Relaxed structures from a DFT study of interstitial O at the Σ9 (221)[1-10] symmetric tilt grain boundary in diamond-cubic Si

They can include metastable forms and reference structures, such as a clean host or a free molecule. Learned potentials proposed many of the starting structures, and made any amorphous part.

A periodic cell (OSi204), relaxed in r2SCAN:
205
Lattice="11.549 0 0 0 11.549 0 0 0 31.0026" pbc="T T T"
Si 1.283 5.59 0.272
Si 5.133 5.588 0.271
Si 8.982 5.588 0.272
Si 3.207 4.276 0.69
Si 7.057 4.274 0.69
Si 10.908 4.276 0.692
Si 3.209 8.705 1.25
Si 10.91 8.706 1.249
Si 7.059 8.705 1.25
Si 1.285 7.446 1.661
Si 5.134 7.445 1.658
Si 8.986 7.447 1.657
Si 1.285 0.189 2.104
Si 5.135 0.188 2.103
Si 8.985 0.188 2.103
Si 3.21 10.532 2.707
Si 7.06 10.532 2.707
Si 10.91 10.532 2.708
Si 3.211 3.491 2.915
Si 7.061 3.49 2.914
Si 10.911 3.491 2.916
Si 1.286 2.197 3.341
Si 5.135 2.196 3.339
Si 8.986 2.196 3.338
Si 1.288 6.704 3.903
Si 5.138 6.702 3.9
Si 8.99 6.706 3.898
Si 3.212 5.4 4.319
Si 7.067 5.404 4.311
Si 10.913 5.401 4.319
Si 3.211 9.873 4.926
Si 7.062 9.873 4.925
Si 10.912 9.875 4.928
Si 1.287 8.593 5.319
Si 5.137 8.592 5.312
Si 8.987 8.593 5.314
Si 1.288 1.544 5.645
Si 5.138 1.543 5.641
Si 8.989 1.542 5.639
Si 3.212 0.287 6.203
Si 7.063 0.289 6.201
Si 10.913 0.289 6.207
Si 3.217 4.749 6.593
Si 10.917 4.75 6.593
Si 7.074 4.754 6.583
Si 8.994 3.449 7.022
Si 1.291 3.452 7.032
Si 5.152 3.461 7.013
Si 1.287 7.963 7.567
Si 5.138 7.961 7.558
Si 8.989 7.962 7.561
Si 3.212 6.679 7.958
Si 7.064 6.679 7.955
Si 10.911 6.676 7.963
Si 3.212 11.188 8.483
Si 7.065 11.189 8.48
Si 10.915 11.188 8.489
Si 1.285 9.888 8.941
Si 5.138 9.893 8.919
Si 8.989 9.892 8.925
Si 1.296 2.805 9.313
Si 5.169 2.819 9.285
Si 9.002 2.801 9.299
Si 3.251 1.575 9.826
Si 7.08 1.548 9.862
Si 10.922 1.544 9.878
Si 3.21 6.045 10.203
Si 7.063 6.045 10.201
Si 10.91 6.052 10.213
Si 1.285 4.767 10.595
Si 5.138 4.766 10.588
Si 8.984 4.757 10.585
Si 1.289 9.248 11.228
Si 5.131 9.23 11.191
Si 8.985 9.235 11.2
Si 3.207 7.933 11.615
Si 7.057 7.934 11.613
Si 10.899 7.934 11.643
Si 3.293 0.95 12.11
Si 7.085 0.866 12.157
Si 10.945 0.892 12.187
Si 1.394 11.234 12.532
Si 5.168 11.14 12.583
Si 9.018 11.133 12.613
Si 8.934 4.018 12.779
Si 1.279 4.124 12.819
Si 5.129 4.112 12.81
Si 7.019 2.847 13.414
Si 3.206 2.915 13.409
Si 10.903 2.901 13.411
Si 10.762 7.034 13.829
Si 3.172 7.224 13.865
Si 7.02 7.184 13.852
Si 8.867 5.812 14.227
Si 5.091 5.939 14.268
Si 1.24 5.953 14.287
O 0.495 9.397 14.777
Si 5.255 10.39 14.823
Si 8.959 10.355 14.845
Si 1.639 10.552 14.762
Si 3.395 9.084 15.242
Si 10.628 8.791 15.3
Si 7.089 9.025 15.264
Si 7.034 3.24 15.775
Si 3.199 3.273 15.774
Si 10.891 3.27 15.768
Si 1.267 4.582 16.195
Si 5.124 4.582 16.188
Si 8.952 4.553 16.195
Si 8.987 0.14 16.773
Si 1.316 0.198 16.756
Si 5.15 0.156 16.768
Si 3.236 1.436 17.19
Si 7.066 1.408 17.189
Si 10.909 1.416 17.154
Si 3.196 8.673 17.581
Si 7.026 8.668 17.62
Si 10.817 8.616 17.652
Si 1.235 9.851 18.132
Si 5.104 9.877 18.219
Si 8.939 9.874 18.246
Si 1.272 5.367 18.421
Si 5.122 5.364 18.416
Si 8.96 5.353 18.42
Si 3.199 6.665 18.83
Si 7.043 6.657 18.85
Si 10.884 6.63 18.887
Si 3.215 2.165 19.426
Si 7.053 2.157 19.424
Si 10.904 2.155 19.401
Si 1.28 3.459 19.826
Si 5.133 3.468 19.838
Si 8.977 3.454 19.831
Si 1.26 10.513 20.373
Si 5.121 10.532 20.436
Si 8.963 10.539 20.455
Si 3.185 0.252 20.805
Si 7.04 0.269 20.835
Si 10.901 0.261 20.808
Si 3.197 7.314 21.137
Si 7.046 7.312 21.152
Si 10.893 7.302 21.172
Si 1.271 8.57 21.691
Si 5.121 8.567 21.709
Si 8.97 8.566 21.719
Si 1.277 4.11 22.102
Si 5.128 4.117 22.108
Si 8.977 4.111 22.105
Si 3.2 5.413 22.534
Si 7.053 5.411 22.545
Si 10.901 5.402 22.556
Si 3.192 0.888 23.054
Si 7.045 0.9 23.075
Si 10.903 0.894 23.056
Si 1.275 2.178 23.462
Si 5.116 2.178 23.46
Si 8.976 2.176 23.461
Si 1.275 9.219 23.976
Si 5.124 9.216 23.989
Si 8.973 9.217 23.996
Si 3.199 10.514 24.425
Si 7.048 10.514 24.431
Si 10.901 10.515 24.423
Si 3.201 6.061 24.814
Si 7.053 6.06 24.822
Si 10.902 6.057 24.829
Si 1.278 7.317 25.373
Si 5.127 7.313 25.38
Si 8.977 7.313 25.386
Si 1.278 2.812 25.707
Si 5.122 2.812 25.705
Si 8.978 2.811 25.706
Si 3.2 4.097 26.093
Si 7.051 4.091 26.091
Si 10.902 4.092 26.101
Si 3.202 11.168 26.7
Si 7.051 11.169 26.704
Si 10.903 11.169 26.698
Si 1.278 0.923 27.119
Si 5.126 0.923 27.119
Si 8.978 0.922 27.118
Si 1.28 7.97 27.677
Si 5.129 7.968 27.681
Si 8.979 7.969 27.685
Si 3.204 9.262 28.106
Si 7.053 9.261 28.108
Si 10.905 9.263 28.106
Si 3.204 4.757 28.312
Si 7.054 4.753 28.31
Si 10.904 4.754 28.317
Si 1.28 5.962 28.916
Si 5.13 5.959 28.915
Si 8.979 5.959 28.917
Si 1.281 1.669 29.36
Si 5.129 1.669 29.36
Si 8.981 1.668 29.36
Si 3.205 2.93 29.769
Si 7.055 2.928 29.769
Si 10.905 2.928 29.773
Si 3.207 10.05 30.329
Si 7.056 10.05 30.33
Si 10.908 10.052 30.329
Si 1.284 11.364 30.749
Si 5.132 11.363 30.749
Si 8.982 11.362 30.748

A periodic cell (OSi204), relaxed in r2SCAN:
205
Lattice="11.549 0 0 0 11.549 0 0 0 31.0026" pbc="T T T"
Si 2.894 6.935 0.259
Si 6.742 6.935 0.259
Si 10.592 6.936 0.26
Si 0.968 5.626 0.68
Si 4.818 5.623 0.678
Si 8.667 5.626 0.68
Si 0.969 10.046 1.229
Si 4.818 10.049 1.234
Si 8.666 10.046 1.229
Si 2.894 8.79 1.642
Si 6.742 8.79 1.642
Si 10.592 8.79 1.644
Si 2.893 1.527 2.087
Si 6.743 1.527 2.087
Si 10.592 1.523 2.079
Si 0.968 0.321 2.686
Si 4.818 0.325 2.69
Si 8.668 0.321 2.686
Si 0.968 4.827 2.894
Si 4.818 4.826 2.894
Si 8.667 4.827 2.894
Si 2.893 3.535 3.317
Si 6.743 3.535 3.317
Si 10.592 3.531 3.302
Si 2.894 8.036 3.878
Si 6.741 8.035 3.878
Si 10.592 8.035 3.881
Si 0.97 6.733 4.296
Si 4.818 6.732 4.297
Si 8.666 6.733 4.296
Si 0.969 11.201 4.898
Si 4.818 11.207 4.904
Si 8.667 11.201 4.898
Si 2.894 9.924 5.286
Si 6.741 9.924 5.286
Si 10.592 9.923 5.29
Si 2.893 2.873 5.613
Si 6.743 2.873 5.613
Si 10.592 2.862 5.591
Si 0.969 1.616 6.168
Si 4.818 1.624 6.176
Si 8.667 1.616 6.168
Si 0.97 6.07 6.564
Si 4.818 6.071 6.568
Si 8.666 6.07 6.564
Si 2.894 4.773 7.005
Si 6.742 4.773 7.005
Si 10.592 4.763 6.968
Si 2.895 9.286 7.526
Si 6.741 9.286 7.526
Si 10.592 9.283 7.532
Si 0.972 8.003 7.923
Si 4.818 8.004 7.923
Si 8.664 8.003 7.923
Si 0.971 0.957 8.441
Si 8.665 0.957 8.441
Si 4.818 0.971 8.451
Si 2.899 11.218 8.883
Si 6.737 11.218 8.883
Si 10.592 11.216 8.889
Si 10.593 4.094 9.227
Si 2.895 4.115 9.283
Si 6.741 4.115 9.283
Si 0.969 2.856 9.827
Si 8.667 2.856 9.827
Si 4.818 2.863 9.858
Si 0.972 7.363 10.163
Si 4.818 7.367 10.164
Si 8.665 7.363 10.163
Si 10.593 6.061 10.469
Si 2.898 6.084 10.55
Si 6.738 6.084 10.55
Si 2.904 10.56 11.153
Si 6.732 10.56 11.153
Si 10.593 10.558 11.162
Si 4.818 9.249 11.583
Si 0.98 9.266 11.565
Si 8.657 9.266 11.565
Si 0.975 2.181 12.123
Si 8.661 2.181 12.123
Si 4.818 2.207 12.167
Si 2.897 0.899 12.581
Si 6.739 0.899 12.581
Si 10.593 0.904 12.582
Si 10.593 5.35 12.647
Si 2.903 5.425 12.767
Si 6.732 5.425 12.767
Si 0.986 4.194 13.325
Si 8.65 4.194 13.325
Si 4.818 4.222 13.404
Si 0.976 8.515 13.795
Si 4.818 8.513 13.832
Si 8.66 8.515 13.795
Si 10.593 7.229 13.99
Si 2.89 7.25 14.229
Si 6.747 7.25 14.229
Si 2.882 0.118 14.816
Si 6.755 0.118 14.816
Si 10.593 0.117 14.817
Si 0.959 10.337 15.245
Si 8.677 10.337 15.245
Si 4.818 10.366 15.232
Si 1.002 4.546 15.674
Si 8.634 4.545 15.673
Si 4.818 4.63 15.768
Si 10.592 5.828 15.809
Si 2.868 5.928 16.171
Si 6.768 5.928 16.171
Si 2.894 1.484 16.735
Si 6.742 1.484 16.735
Si 10.593 1.479 16.733
Si 0.965 2.746 17.134
Si 8.671 2.746 17.133
Si 4.818 2.756 17.139
O 10.591 6.795 17.108
Si 0.967 10.005 17.622
Si 4.818 10.006 17.596
Si 8.669 10.005 17.622
Si 2.896 11.217 18.203
Si 6.74 11.217 18.203
Si 10.592 11.218 18.209
Si 2.876 6.718 18.415
Si 6.76 6.718 18.415
Si 10.592 6.887 18.736
Si 4.818 7.999 18.83
Si 1.03 8.079 18.989
Si 8.606 8.079 18.99
Si 0.968 3.515 19.379
Si 4.818 3.506 19.386
Si 8.668 3.515 19.379
Si 2.894 4.809 19.811
Si 6.741 4.809 19.811
Si 10.592 4.809 19.849
Si 2.896 0.343 20.422
Si 6.74 0.343 20.422
Si 10.592 0.344 20.425
Si 0.969 1.627 20.8
Si 4.818 1.627 20.808
Si 8.667 1.627 20.8
Si 4.818 8.673 21.142
Si 1.007 8.725 21.248
Si 8.629 8.725 21.248
Si 10.592 9.95 21.736
Si 2.928 9.962 21.75
Si 6.708 9.962 21.75
Si 2.893 5.47 22.088
Si 6.742 5.47 22.088
Si 10.592 5.473 22.119
Si 4.818 6.768 22.528
Si 0.975 6.769 22.554
Si 8.661 6.769 22.554
Si 0.969 2.26 23.049
Si 8.667 2.26 23.049
Si 4.818 2.261 23.056
Si 2.893 3.542 23.453
Si 6.743 3.542 23.453
Si 10.592 3.538 23.468
Si 2.91 10.6 24.018
Si 6.725 10.6 24.018
Si 10.592 10.593 24.006
Si 0.972 0.337 24.426
Si 8.664 0.337 24.426
Si 4.818 0.355 24.454
Si 0.97 7.416 24.827
Si 4.818 7.417 24.808
Si 8.665 7.416 24.827
Si 2.897 8.673 25.377
Si 6.739 8.673 25.377
Si 10.592 8.673 25.376
Si 2.893 4.171 25.699
Si 6.743 4.171 25.7
Si 10.592 4.169 25.709
Si 0.968 5.45 26.095
Si 8.667 5.45 26.095
Si 4.818 5.453 26.084
Si 0.97 0.983 26.699
Si 4.818 0.994 26.719
Si 8.665 0.983 26.699
Si 2.89 2.289 27.12
Si 6.745 2.289 27.12
Si 10.592 2.281 27.119
Si 2.895 9.322 27.676
Si 6.74 9.322 27.676
Si 10.592 9.323 27.675
Si 0.97 10.615 28.091
Si 4.818 10.617 28.099
Si 8.666 10.615 28.091
Si 0.968 6.107 28.31
Si 4.818 6.108 28.302
Si 8.667 6.107 28.31
Si 2.894 7.312 28.908
Si 6.742 7.312 28.908
Si 10.592 7.313 28.909
Si 2.891 3.025 29.358
Si 6.744 3.025 29.358
Si 10.592 3.02 29.357
Si 0.966 4.28 29.766
Si 4.817 4.281 29.76
Si 8.669 4.28 29.766
Si 0.97 11.396 30.313
Si 4.818 11.399 30.319
Si 8.666 11.396 30.313
Si 2.893 1.161 30.735
Si 6.743 1.161 30.735
Si 10.592 1.155 30.73

A periodic cell (OSi204), relaxed in r2SCAN:
205
Lattice="11.549 0 0 0 11.549 0 0 0 31.0026" pbc="T T T"
Si 2.886 6.915 0.248
Si 6.735 6.921 0.262
Si 10.586 6.921 0.262
Si 0.961 5.606 0.676
Si 4.811 5.606 0.676
Si 8.66 5.61 0.682
Si 0.96 10.036 1.236
Si 4.811 10.036 1.236
Si 8.66 10.034 1.235
Si 2.886 8.771 1.623
Si 6.736 8.776 1.648
Si 10.585 8.776 1.648
Si 2.886 1.515 2.094
Si 6.737 1.515 2.092
Si 10.583 1.515 2.092
Si 0.96 0.312 2.696
Si 4.812 0.312 2.696
Si 8.66 0.308 2.695
Si 0.959 4.808 2.895
Si 4.812 4.808 2.895
Si 8.66 4.814 2.903
Si 2.886 3.52 3.329
Si 6.737 3.519 3.328
Si 10.584 3.519 3.328
Si 2.886 8.005 3.848
Si 6.736 8.023 3.886
Si 10.585 8.022 3.886
Si 0.959 6.713 4.293
Si 4.813 6.713 4.293
Si 8.66 6.72 4.308
Si 0.962 11.193 4.912
Si 4.81 11.194 4.912
Si 8.66 11.19 4.91
Si 2.886 9.892 5.237
Si 6.734 9.912 5.296
Si 10.586 9.912 5.296
Si 2.886 2.859 5.631
Si 6.736 2.855 5.627
Si 10.584 2.855 5.627
Si 0.962 1.607 6.2
Si 4.809 1.607 6.2
Si 8.66 1.601 6.188
Si 0.956 6.047 6.564
Si 4.816 6.047 6.564
Si 8.66 6.06 6.582
Si 2.886 4.762 7.018
Si 6.739 4.756 7.018
Si 10.581 4.756 7.018
Si 2.886 9.218 7.449
Si 6.733 9.274 7.538
Si 10.587 9.273 7.538
Si 0.953 7.973 7.918
Si 4.819 7.973 7.918
Si 8.66 7.998 7.937
Si 0.969 0.942 8.48
Si 4.803 0.942 8.48
Si 8.661 0.939 8.463
Si 2.886 11.134 8.777
Si 6.732 11.202 8.902
Si 10.589 11.202 8.902
Si 2.886 4.112 9.3
Si 6.745 4.085 9.294
Si 10.576 4.086 9.294
Si 8.661 2.833 9.855
Si 0.97 2.86 9.878
Si 4.802 2.86 9.877
Si 0.928 7.292 10.149
Si 4.845 7.292 10.149
Si 8.661 7.385 10.185
Si 2.886 6.074 10.571
Si 6.768 6.052 10.562
Si 10.553 6.052 10.562
Si 2.886 10.247 10.938
Si 6.718 10.58 11.182
Si 10.603 10.58 11.182
Si 0.912 9.158 11.549
Si 4.861 9.158 11.549
Si 8.661 9.294 11.606
O 2.886 0.023 11.854
Si 8.661 2.233 12.171
Si 0.909 2.369 12.227
Si 4.863 2.369 12.226
Si 6.719 0.956 12.602
Si 10.602 0.956 12.602
Si 2.886 1.3 12.839
Si 2.886 5.493 12.812
Si 6.769 5.524 12.816
Si 10.553 5.524 12.816
Si 8.661 4.262 13.415
Si 0.923 4.359 13.433
Si 4.849 4.358 13.433
Si 0.969 8.576 13.843
Si 4.804 8.576 13.843
Si 8.661 8.599 13.864
Si 2.887 7.317 14.269
Si 6.746 7.341 14.283
Si 10.576 7.341 14.283
Si 6.733 0.198 14.833
Si 10.589 0.198 14.833
Si 2.886 0.274 14.937
Si 0.975 10.449 15.23
Si 4.798 10.45 15.23
Si 8.661 10.445 15.251
Si 8.661 4.649 15.773
Si 0.958 4.668 15.79
Si 4.815 4.668 15.79
Si 2.886 5.976 16.198
Si 6.744 5.973 16.197
Si 10.578 5.973 16.198
Si 6.734 1.54 16.758
Si 10.588 1.54 16.758
Si 2.886 1.55 16.867
Si 0.952 2.811 17.184
Si 4.821 2.811 17.184
Si 8.661 2.797 17.166
Si 0.965 10.047 17.594
Si 4.808 10.047 17.594
Si 8.661 10.051 17.605
Si 6.733 11.252 18.205
Si 10.589 11.252 18.205
Si 2.886 11.233 18.252
Si 6.74 6.749 18.424
Si 10.582 6.749 18.424
Si 2.886 6.751 18.423
Si 0.96 8.042 18.841
Si 4.813 8.042 18.841
Si 8.661 8.044 18.847
Si 0.955 3.542 19.422
Si 4.817 3.542 19.422
Si 8.661 3.533 19.41
Si 2.886 4.839 19.826
Si 6.741 4.841 19.832
Si 10.58 4.841 19.832
Si 6.734 0.354 20.427
Si 10.588 0.354 20.427
Si 2.886 0.345 20.46
Si 0.961 1.637 20.818
Si 4.811 1.636 20.818
Si 8.661 1.634 20.811
Si 0.961 8.685 21.146
Si 4.812 8.685 21.146
Si 8.661 8.688 21.149
Si 2.886 9.929 21.725
Si 6.735 9.939 21.706
Si 10.586 9.939 21.706
Si 2.886 5.482 22.101
Si 6.739 5.483 22.105
Si 10.582 5.483 22.105
Si 0.96 6.778 22.534
Si 4.812 6.778 22.534
Si 8.661 6.782 22.54
Si 0.96 2.261 23.063
Si 4.812 2.261 23.063
Si 8.661 2.259 23.057
Si 2.886 3.544 23.456
Si 6.738 3.543 23.457
Si 10.583 3.543 23.457
Si 2.886 10.575 23.998
Si 6.735 10.579 23.986
Si 10.586 10.579 23.986
Si 0.961 0.327 24.422
Si 4.811 0.327 24.422
Si 8.661 0.326 24.419
Si 0.961 7.418 24.813
Si 4.811 7.418 24.813
Si 8.661 7.42 24.817
Si 2.886 8.668 25.381
Si 6.735 8.672 25.374
Si 10.586 8.672 25.374
Si 2.886 4.168 25.701
Si 6.737 4.167 25.702
Si 10.583 4.167 25.702
Si 0.959 5.448 26.082
Si 4.812 5.448 26.082
Si 8.66 5.451 26.087
Si 0.961 0.972 26.696
Si 4.811 0.972 26.696
Si 8.661 0.971 26.693
Si 2.886 2.274 27.11
Si 6.737 2.273 27.11
Si 10.584 2.273 27.11
Si 2.886 9.315 27.68
Si 6.735 9.317 27.676
Si 10.586 9.317 27.676
Si 0.961 10.61 28.098
Si 4.811 10.61 28.098
Si 8.66 10.61 28.096
Si 0.959 6.099 28.3
Si 4.813 6.099 28.3
Si 8.661 6.102 28.306
Si 2.886 7.298 28.901
Si 6.735 7.305 28.909
Si 10.586 7.305 28.909
Si 2.886 3.01 29.351
Si 6.737 3.01 29.351
Si 10.583 3.01 29.351
Si 0.96 4.269 29.754
Si 4.811 4.269 29.754
Si 8.66 4.271 29.759
Si 0.96 11.391 30.321
Si 4.812 11.391 30.321
Si 8.66 11.389 30.319
Si 2.886 1.153 30.739
Si 6.737 1.153 30.738
Si 10.584 1.153 30.738

A periodic cell (OSi204), relaxed in r2SCAN:
205
Lattice="11.549 0 0 0 11.549 0 0 0 31.0026" pbc="T T T"
Si 2.889 6.931 0.269
Si 6.739 6.931 0.269
Si 10.588 6.932 0.277
Si 0.964 5.62 0.692
Si 4.814 5.62 0.689
Si 8.664 5.62 0.692
Si 0.964 10.046 1.247
Si 8.663 10.046 1.247
Si 4.814 10.043 1.259
Si 2.888 8.784 1.657
Si 6.74 8.784 1.657
Si 10.588 8.788 1.66
Si 2.89 1.526 2.106
Si 6.738 1.526 2.106
Si 10.588 1.527 2.1
Si 0.964 0.323 2.704
Si 4.814 0.322 2.711
Si 8.664 0.323 2.704
Si 0.964 4.825 2.91
Si 4.814 4.825 2.908
Si 8.663 4.825 2.91
Si 2.889 3.534 3.335
Si 6.738 3.534 3.335
Si 10.588 3.533 3.333
Si 2.888 8.032 3.893
Si 6.739 8.032 3.893
Si 10.588 8.036 3.897
Si 0.963 6.731 4.312
Si 4.814 6.731 4.311
Si 8.664 6.731 4.312
Si 0.964 11.205 4.917
Si 4.814 11.203 4.922
Si 8.663 11.205 4.917
Si 2.888 9.921 5.299
Si 6.739 9.922 5.299
Si 10.588 9.927 5.302
Si 2.888 2.872 5.632
Si 6.739 2.872 5.632
Si 10.588 2.871 5.63
Si 0.964 1.618 6.193
Si 4.814 1.619 6.193
Si 8.663 1.618 6.193
Si 0.963 6.071 6.582
Si 4.814 6.07 6.582
Si 8.664 6.071 6.582
Si 2.888 4.774 7.021
Si 6.739 4.774 7.021
Si 10.588 4.773 7.017
Si 2.887 9.281 7.537
Si 6.739 9.281 7.537
Si 10.588 9.291 7.541
Si 0.959 8.005 7.936
Si 4.814 8.002 7.939
Si 8.668 8.005 7.936
Si 0.964 0.962 8.469
Si 4.813 0.961 8.466
Si 8.663 0.962 8.469
Si 2.888 11.21 8.893
Si 6.738 11.21 8.893
Si 10.588 11.216 8.909
Si 2.887 4.118 9.297
Si 6.739 4.118 9.297
Si 10.588 4.117 9.291
Si 0.962 2.865 9.858
Si 4.813 2.862 9.857
Si 8.665 2.865 9.858
Si 0.955 7.369 10.176
Si 4.814 7.362 10.18
Si 8.672 7.369 10.176
Si 2.878 6.093 10.555
Si 6.749 6.093 10.555
Si 10.588 6.077 10.569
Si 2.889 10.545 11.158
Si 6.737 10.545 11.158
Si 10.588 10.556 11.181
Si 4.813 9.246 11.593
Si 0.961 9.251 11.595
Si 8.665 9.251 11.595
Si 0.962 2.2 12.157
Si 4.814 2.2 12.156
Si 8.665 2.2 12.157
Si 2.884 0.898 12.553
Si 6.743 0.898 12.553
Si 10.588 0.908 12.593
Si 2.869 5.436 12.767
Si 6.758 5.436 12.767
Si 10.588 5.389 12.78
Si 4.813 4.255 13.316
Si 0.969 4.205 13.395
Si 8.658 4.205 13.395
Si 0.947 8.481 13.829
Si 4.814 8.491 13.834
Si 8.68 8.481 13.829
Si 6.745 7.242 14.25
Si 10.588 7.211 14.227
Si 2.882 7.242 14.25
Si 2.846 0.036 14.736
Si 6.781 0.037 14.737
Si 10.588 0.131 14.824
Si 0.932 10.318 15.228
Si 4.814 10.349 15.215
Si 8.695 10.318 15.229
Si 4.814 4.627 15.642
Si 0.961 4.596 15.753
Si 8.667 4.596 15.753
Si 2.889 5.897 16.181
Si 6.739 5.897 16.181
Si 10.588 5.912 16.177
Si 2.833 1.428 16.581
Si 6.795 1.429 16.582
Si 4.814 2.611 16.731
Si 10.588 1.493 16.751
Si 0.978 2.746 17.141
Si 8.65 2.746 17.141
Si 0.977 10.02 17.604
Si 4.814 10.014 17.581
Si 8.651 10.02 17.604
Si 10.588 11.214 18.204
Si 2.91 11.255 18.172
Si 6.717 11.255 18.172
O 4.81 2.962 18.309
Si 2.897 6.708 18.415
Si 6.731 6.708 18.415
Si 10.588 6.718 18.401
Si 0.971 8.007 18.835
Si 4.814 8.014 18.836
Si 8.657 8.007 18.835
Si 0.984 3.504 19.398
Si 8.645 3.504 19.398
Si 4.814 3.612 19.782
Si 10.589 4.801 19.799
Si 2.848 4.873 19.919
Si 6.78 4.872 19.918
Si 10.589 0.338 20.422
Si 2.902 0.362 20.412
Si 6.726 0.362 20.412
Si 0.966 1.62 20.814
Si 8.662 1.62 20.814
Si 4.814 1.608 20.982
Si 0.967 8.668 21.144
Si 4.814 8.674 21.141
Si 8.661 8.668 21.144
Si 2.89 9.937 21.689
Si 6.738 9.937 21.689
Si 10.588 9.924 21.702
Si 10.588 5.465 22.087
Si 2.863 5.506 22.174
Si 6.765 5.506 22.174
Si 0.94 6.789 22.57
Si 4.814 6.785 22.557
Si 8.688 6.789 22.57
Si 0.965 2.253 23.062
Si 8.663 2.253 23.062
Si 4.814 2.238 23.192
Si 2.881 3.54 23.492
Si 6.747 3.539 23.492
Si 10.589 3.537 23.457
Si 2.888 10.573 23.983
Si 6.74 10.573 23.984
Si 10.589 10.573 23.987
Si 0.964 0.322 24.425
Si 8.664 0.322 24.425
Si 4.814 0.295 24.494
Si 0.949 7.426 24.843
Si 4.814 7.424 24.832
Si 8.679 7.426 24.843
Si 2.884 8.673 25.382
Si 6.744 8.673 25.382
Si 10.588 8.688 25.406
Si 2.883 4.171 25.731
Si 6.745 4.171 25.731
Si 10.588 4.166 25.706
Si 0.957 5.452 26.105
Si 4.814 5.45 26.098
Si 8.671 5.452 26.105
Si 0.965 0.972 26.701
Si 4.814 0.96 26.748
Si 8.664 0.972 26.701
Si 2.888 2.272 27.132
Si 6.74 2.272 27.132
Si 10.589 2.275 27.117
Si 2.887 9.321 27.686
Si 6.741 9.321 27.686
Si 10.588 9.33 27.701
Si 0.967 10.617 28.112
Si 4.814 10.601 28.134
Si 8.662 10.617 28.112
Si 0.959 6.106 28.321
Si 4.814 6.106 28.315
Si 8.669 6.106 28.321
Si 2.887 7.308 28.916
Si 6.741 7.308 28.916
Si 10.589 7.315 28.927
Si 2.888 3.016 29.37
Si 6.74 3.016 29.37
Si 10.588 3.015 29.36
Si 0.962 4.275 29.773
Si 4.814 4.276 29.769
Si 8.666 4.275 29.773
Si 0.966 11.399 30.333
Si 4.814 11.391 30.346
Si 8.662 11.399 30.333
Si 10.588 1.159 30.747
Si 2.891 1.159 30.755
Si 6.737 1.159 30.755
